Calculations on an ordered monolayer of the sulfonic acid C10H5F17O3S (R-SO3H → RSO3* + ½ H2, R = 1H,1H,2H,2H-perfluorodecyl) on bare Ru(0001) (2.27 molecules per nm², 1 per cell) with rev-vdW-DF2 (remark: this kind of calculation missed its lab check; such tilts were far too large) yield an angle between the chain axis and the surface normal of 53 degrees.

With rev-vdW-DF2, we obtain for an ordered monolayer of the carboxylic acid C8H8O2 (R-COOH → RCOO* + H*, R = benzyl, H* on a surface anion) on bare (10$\bar{1}$0)-oriented AlN surface (grafting density 3.24 molecules/nm², 1 per simulation cell) (remark: this kind of calculation missed its lab check; such tilts were far too large) an angle between the chain axis and the surface normal of 70 degrees.

Calculations on an ordered monolayer of C6H6O (R-OH → RO* + ½ H2, R = phenyl) on bare Ag(111) substrate (grafting density 3.47 molecules/nm², 1 per simulation cell) with rev-vdW-DF2 (remark: this kind of calculation missed its lab check; such tilts were far too large) yield an angle between the chain axis and the surface normal of 51 degrees.

Calculations on an ordered monolayer of the sulfonic acid C12H26O3S (R-SO3H → RSO3* + ½ H2, R = dodecyl) on bare Au(111) (3.43 molecules per nm², 1 per cell) with rev-vdW-DF2 (remark: this kind of calculation missed its lab check; such tilts were far too large; without the herringbone reconstruction) yield an angle between the chain axis and the surface normal of 51 degrees.

With rev-vdW-DF2, we obtain for an ordered monolayer of the thiol C6H5F9S (R-SH → RS* + ½ H2, R = 1H,1H,2H,2H-perfluorohexyl) on bare Al(111) substrate (grafting density 2.42 molecules/nm², 1 per simulation cell) (remark: this kind of calculation missed its lab check; such tilts were far too large) an angle between the chain axis and the surface normal of 63 degrees.

Calculations on an ordered monolayer of the phosphonic acid C7H9O3P (R-PO(OH)2 → RPO3H* + H*, R = benzyl, H* on a surface anion) on bare α-Al2O3(0001) (2.56 molecules per nm², 1 per cell) with rev-vdW-DF2 (remark: this kind of calculation missed its lab check; such tilts were far too large; protons moved, so the layer isn't quite the equation's product; includes a rearrangement of the surface) yield an angle between the chain axis and the surface normal of 61 degrees.

With rev-vdW-DF2, we obtain for an ordered monolayer of the thiol C6HF5S (R-SH → RS* + H*, R = pentafluorophenyl, H* on a surface anion) on bare anatase TiO2(101) (2.58 molecules per nm², 1 per cell) (remark: this kind of calculation missed its lab check; such tilts were far too large) an angle between the chain axis and the surface normal of 63 degrees.

Calculations on an ordered monolayer of the carboxylic acid C11H5F17O2 (R-COOH → RCOO* + ½ H2, R = 1H,1H,2H,2H-perfluorodecyl) on bare Re(0001) (2.54 molecules per nm², 1 per cell) with rev-vdW-DF2 (remark: this kind of calculation missed its lab check; such tilts were far too large) yield an angle between the chain axis and the surface normal of 54 degrees.